Calculated properties

According to rev-vdW-DF2, the band of the antisymmetric C-H stretch of CH3 bonded to Si (11 modes per cell) on amorphous SiO2 with 4.1 Si-CH3 per nm² (1.5 nm² cell) (remark: one small patch, and a learned potential made the glass) has a mean length of the stretching bonds of 1.100 Å. At the r²SCAN+rVV10 level, the band of the antisymmetric C-H stretch of CH3 bonded to C (mixed with the antisymmetric C-H stretch of CH2 bonded to C and S; the lower in wavenumber of 2 such; one mode per cell) at the reacting site after the step EtSH → SEt* + H* (EtSH dissociates at a bond to H) on Cu(111) (clean) (0.9 nm² surface cell) (remark: the product may have lower forms) shows a mean length of the stretching bonds of 1.094 Å, a Cartesian force constant between the bond's two atoms (along the bond) of 29.4 eV/Å² and a share of the named motion in the band of 62 %.